Simulation summary

Q: What does DFT-r2SCAN give for In2GaF6 (C2/m, no. 12)?
A: The visible transmittance T_vis at a film thickness of 10 nm is 88 %.

Task: estimate the DFT-r2SCAN result for SrLaN4 (C2, no. 5).
Answer: visible transmittance T_vis at a film thickness of 10 nm 76 %

Q: What does r2SCAN+rVV10 give for Sr2PtSbN (P4/mmm, no. 123)?
A: The visible transmittance T_vis at a film thickness of 10 nm is 42 %.

Task: estimate the r2SCAN+rVV10 result for BaBr3 (P21/m, no. 11).
Answer: visible transmittance T_vis at a film thickness of 10 nm 82 %